Simulation summary

hybrid DFT (HSE06) run on CuGeAsSe (Pmn21), temperature: 300 (remark: k-mesh untested) finished: κ_ph at 300 K along the most thermally conductive direction, from the BTE at the HSE06 level = 9.09 W/(m K), average isotopically pure lattice thermal conductivity at 300 K (BTE, HSE06) = 7.62 W/(m K), BTE-calculated a-axis lattice thermal conductivity κ_L at T = 300 K at the HSE06 level = 9.09 W/(m K), phononic thermal conductivity κ_ph parallel to the crystallographic b axis at 300 K from the BTE at the HSE06 level = 6.34 W/(m K), HSE06 lattice thermal conductivity κ_lat in the c direction at 300 K from the phonon Boltzmann equation = 7.14 W/(m K)
hybrid DFT (HSE06) run on CaCu2O2 (Pnma) finished: κ_ph at 300 K along the most thermally conductive direction, from the BTE at the HSE06 level = 3.70 W/(m K)
hybrid DFT (HSE06) run on calciotantite (CaTa4O11) finished: κ_ph at 300 K along the most thermally conductive direction, from the BTE at the HSE06 level = 2.99 W/(m K)
HSE06+D3 run on β-indium(II) selenide (P63/mmc), temperature: 300 finished: κ_ph at 300 K along the most thermally conductive direction, from the BTE at the HSE06 level = 10.00 W/(m K), average isotopically pure lattice thermal conductivity at 300 K (BTE, HSE06) = 7.50 W/(m K), Γ_4ph/Γ_total of heat-carrying modes (300 K, BTE, HSE06) = 15.8 %, phonon mean free path at which the normalized cumulative κ_L reaches 0.5 (BTE with HSE06, T = 300 K) = 65.1 nm, BTE-calculated a-axis lattice thermal conductivity κ_L at T = 300 K at the HSE06 level = 10.00 W/(m K), phononic thermal conductivity κ_ph parallel to the crystallographic b axis at 300 K from the BTE at the HSE06 level = 10.00 W/(m K); vs measured: InSe (γ, R3m): thermal conductivity = 10.42 W/(m K) (in the basal plane)
hybrid DFT (HSE06) run on BiMg2InN4 (Pmn21) finished: κ_ph at 300 K along the most thermally conductive direction, from the BTE at the HSE06 level = 58.72 W/(m K)
hybrid DFT (HSE06) run on ilmenite-type magnesium metagermanate (R-3) finished: κ_ph at 300 K along the most thermally conductive direction, from the BTE at the HSE06 level = 17.60 W/(m K)
hybrid DFT (HSE06) run on Sm2MgPtO6 (P21/c) finished: κ_ph at 300 K along the most thermally conductive direction, from the BTE at the HSE06 level = 5.78 W/(m K)
hybrid DFT (HSE06) run on chalcopyrite copper aluminum sulfide, temperature: 300 finished: κ_ph at 300 K along the most thermally conductive direction, from the BTE at the HSE06 level = 6.14 W/(m K), average isotopically pure lattice thermal conductivity at 300 K (BTE, HSE06) = 6.08 W/(m K), Γ_4ph/Γ_total of heat-carrying modes (300 K, BTE, HSE06) = 15.0 %, phonon mean free path at which the normalized cumulative κ_L reaches 0.5 (BTE with HSE06, T = 300 K) = 196.3 nm, BTE-calculated a-axis lattice thermal conductivity κ_L at T = 300 K at the HSE06 level = 6.03 W/(m K), phononic thermal conductivity κ_ph parallel to the crystallographic b axis at 300 K from the BTE at the HSE06 level = 6.03 W/(m K)
hybrid DFT (HSE06) run on BaMgScF7 (P21/c) finished: κ_ph at 300 K along the most thermally conductive direction, from the BTE at the HSE06 level = 1.44 W/(m K)
hybrid DFT (HSE06) run on Li8TaNb7O24 (R3) finished: κ_ph at 300 K along the most thermally conductive direction, from the BTE at the HSE06 level = 3.83 W/(m K)
hybrid DFT (HSE06) run on Cd2Zn2Te3Se (C2), temperature: 300 finished: κ_ph at 300 K along the most thermally conductive direction, from the BTE at the HSE06 level = 5.58 W/(m K), average isotopically pure lattice thermal conductivity at 300 K (BTE, HSE06) = 5.49 W/(m K), Γ_4ph/Γ_total of heat-carrying modes (300 K, BTE, HSE06) = 15.1 %, phonon mean free path at which the normalized cumulative κ_L reaches 0.5 (BTE with HSE06, T = 300 K) = 125.1 nm, BTE-calculated a-axis lattice thermal conductivity κ_L at T = 300 K at the HSE06 level = 5.23 W/(m K), phononic thermal conductivity κ_ph parallel to the crystallographic b axis at 300 K from the BTE at the HSE06 level = 5.37 W/(m K)
hybrid DFT (HSE06) run on thorium oxide selenide (P4/nmm), temperature: 300 finished: κ_ph at 300 K along the most thermally conductive direction, from the BTE at the HSE06 level = 9.50 W/(m K), average isotopically pure lattice thermal conductivity at 300 K (BTE, HSE06) = 8.20 W/(m K), Γ_4ph/Γ_total of heat-carrying modes (300 K, BTE, HSE06) = 4.9 %, phonon mean free path at which the normalized cumulative κ_L reaches 0.5 (BTE with HSE06, T = 300 K) = 20.7 nm, BTE-calculated a-axis lattice thermal conductivity κ_L at T = 300 K at the HSE06 level = 9.50 W/(m K), phononic thermal conductivity κ_ph parallel to the crystallographic b axis at 300 K from the BTE at the HSE06 level = 9.50 W/(m K)
hybrid DFT (HSE06) run on HgGa4Sb4Te (R3m), temperature: 300 (remark: k-mesh untested) finished: κ_ph at 300 K along the most thermally conductive direction, from the BTE at the HSE06 level = 5.92 W/(m K), average isotopically pure lattice thermal conductivity at 300 K (BTE, HSE06) = 4.64 W/(m K), BTE-calculated a-axis lattice thermal conductivity κ_L at T = 300 K at the HSE06 level = 5.92 W/(m K), phononic thermal conductivity κ_ph parallel to the crystallographic b axis at 300 K from the BTE at the HSE06 level = 5.92 W/(m K), HSE06 lattice thermal conductivity κ_lat in the c direction at 300 K from the phonon Boltzmann equation = 1.86 W/(m K)
hybrid DFT (HSE06) run on La2CuInS5 (Pnma) finished: κ_ph at 300 K along the most thermally conductive direction, from the BTE at the HSE06 level = 1.59 W/(m K)
hybrid DFT (HSE06) run on lanthanum oxysulphate (C2/c) finished: κ_ph at 300 K along the most thermally conductive direction, from the BTE at the HSE06 level = 3.74 W/(m K)
hybrid DFT (HSE06) run on RbLiSe (P4/nmm) finished: κ_ph at 300 K along the most thermally conductive direction, from the BTE at the HSE06 level = 2.14 W/(m K)
hybrid DFT (HSE06) run on Y3CoO6 (Cmc21), temperature: 300 (remark: without scattering by spins) finished: κ_ph at 300 K along the most thermally conductive direction, from the BTE at the HSE06 level = 5.07 W/(m K), average isotopically pure lattice thermal conductivity at 300 K (BTE, HSE06) = 3.72 W/(m K), BTE-calculated a-axis lattice thermal conductivity κ_L at T = 300 K at the HSE06 level = 3.40 W/(m K), phononic thermal conductivity κ_ph parallel to the crystallographic b axis at 300 K from the BTE at the HSE06 level = 2.69 W/(m K), HSE06 lattice thermal conductivity κ_lat in the c direction at 300 K from the phonon Boltzmann equation = 5.07 W/(m K)
hybrid DFT (HSE06) run on ScInS3 (Fddd), temperature: 300 finished: κ_ph at 300 K along the most thermally conductive direction, from the BTE at the HSE06 level = 1.48 W/(m K), average isotopically pure lattice thermal conductivity at 300 K (BTE, HSE06) = 1.25 W/(m K), Γ_4ph/Γ_total of heat-carrying modes (300 K, BTE, HSE06) = 16.1 %, phonon mean free path at which the normalized cumulative κ_L reaches 0.5 (BTE with HSE06, T = 300 K) = 14.8 nm, BTE-calculated a-axis lattice thermal conductivity κ_L at T = 300 K at the HSE06 level = 1.48 W/(m K), phononic thermal conductivity κ_ph parallel to the crystallographic b axis at 300 K from the BTE at the HSE06 level = 1.01 W/(m K)
hybrid DFT (HSE06) run on CaBeO2 (P3121) finished: κ_ph at 300 K along the most thermally conductive direction, from the BTE at the HSE06 level = 10.16 W/(m K), κ_L enhancement of the isotopically pure crystal over natural abundance at 300 K in HSE06 = 0.77 %
hybrid DFT (HSE06) run on CuTaO3 (C2/m) finished: κ_ph at 300 K along the most thermally conductive direction, from the BTE at the HSE06 level = 7.07 W/(m K)
HSE06+D3 run on Mg2Al2S5 (P-3m1), temperature: 300 finished: κ_ph at 300 K along the most thermally conductive direction, from the BTE at the HSE06 level = 16.75 W/(m K), average isotopically pure lattice thermal conductivity at 300 K (BTE, HSE06) = 12.07 W/(m K), Γ_4ph/Γ_total of heat-carrying modes (300 K, BTE, HSE06) = 6.2 %, phonon mean free path at which the normalized cumulative κ_L reaches 0.5 (BTE with HSE06, T = 300 K) = 31.9 nm, BTE-calculated a-axis lattice thermal conductivity κ_L at T = 300 K at the HSE06 level = 16.75 W/(m K), phononic thermal conductivity κ_ph parallel to the crystallographic b axis at 300 K from the BTE at the HSE06 level = 16.75 W/(m K)
hybrid DFT (HSE06) run on Al(IO3)3 (P63) finished: κ_ph at 300 K along the most thermally conductive direction, from the BTE at the HSE06 level = 1.90 W/(m K)
hybrid DFT (HSE06) run on CuGeAsS (Pmn21), temperature: 300 finished: κ_ph at 300 K along the most thermally conductive direction, from the BTE at the HSE06 level = 9.56 W/(m K), average isotopically pure lattice thermal conductivity at 300 K (BTE, HSE06) = 8.37 W/(m K), Γ_4ph/Γ_total of heat-carrying modes (300 K, BTE, HSE06) = 12.7 %, phonon mean free path at which the normalized cumulative κ_L reaches 0.5 (BTE with HSE06, T = 300 K) = 156.7 nm, BTE-calculated a-axis lattice thermal conductivity κ_L at T = 300 K at the HSE06 level = 9.56 W/(m K), phononic thermal conductivity κ_ph parallel to the crystallographic b axis at 300 K from the BTE at the HSE06 level = 7.09 W/(m K)
hybrid DFT (HSE06) run on Mg2OS (Pmmn) finished: κ_ph at 300 K along the most thermally conductive direction, from the BTE at the HSE06 level = 11.13 W/(m K), κ_L enhancement of the isotopically pure crystal over natural abundance at 300 K in HSE06 = 2.67 %
hybrid DFT (HSE06) run on KTbTe4 (P4/nbm) finished: κ_ph at 300 K along the most thermally conductive direction, from the BTE at the HSE06 level = 1.65 W/(m K)
hybrid DFT (HSE06) run on tetraboron carbide (Cm), temperature: 300 finished: κ_ph at 300 K along the most thermally conductive direction, from the BTE at the HSE06 level = 190.06 W/(m K), average isotopically pure lattice thermal conductivity at 300 K (BTE, HSE06) = 201.87 W/(m K), Γ_4ph/Γ_total of heat-carrying modes (300 K, BTE, HSE06) = 0.9 %, phonon mean free path at which the normalized cumulative κ_L reaches 0.5 (BTE with HSE06, T = 300 K) = 458.2 nm, BTE-calculated a-axis lattice thermal conductivity κ_L at T = 300 K at the HSE06 level = 168.09 W/(m K), phononic thermal conductivity κ_ph parallel to the crystallographic b axis at 300 K from the BTE at the HSE06 level = 173.60 W/(m K); vs measured: B4C (B4C type, R-3m): thermal conductivity = 27 W/(m K)
hybrid DFT (HSE06) run on TlSc3N2 (P63/mmc), temperature: 300 (remark: without scattering by electrons; metallic, and in good metals electrons carry most of the heat; the lattice part leaves out scattering by electrons, so may be too high) finished: κ_ph at 300 K along the most thermally conductive direction, from the BTE at the HSE06 level = 19.86 W/(m K), average isotopically pure lattice thermal conductivity at 300 K (BTE, HSE06) = 16.26 W/(m K), BTE-calculated a-axis lattice thermal conductivity κ_L at T = 300 K at the HSE06 level = 19.86 W/(m K), phononic thermal conductivity κ_ph parallel to the crystallographic b axis at 300 K from the BTE at the HSE06 level = 19.86 W/(m K), HSE06 lattice thermal conductivity κ_lat in the c direction at 300 K from the phonon Boltzmann equation = 8.86 W/(m K)
hybrid DFT (HSE06) run on dilithium metasilicate (Cmc21) finished: κ_ph at 300 K along the most thermally conductive direction, from the BTE at the HSE06 level = 14.15 W/(m K)
hybrid DFT (HSE06) run on B20 RuGe finished: κ_ph at 300 K along the most thermally conductive direction, from the BTE at the HSE06 level = 11.70 W/(m K)
hybrid DFT (HSE06) run on calcite-type scandium orthoborate finished: κ_ph at 300 K along the most thermally conductive direction, from the BTE at the HSE06 level = 18.77 W/(m K)
hybrid DFT (HSE06) run on PrZnSbO (P4/nmm) finished: κ_ph at 300 K along the most thermally conductive direction, from the BTE at the HSE06 level = 4.20 W/(m K)
hybrid DFT (HSE06) run on Mg2ZnAs2 (P3m1) finished: κ_ph at 300 K along the most thermally conductive direction, from the BTE at the HSE06 level = 1.99 W/(m K)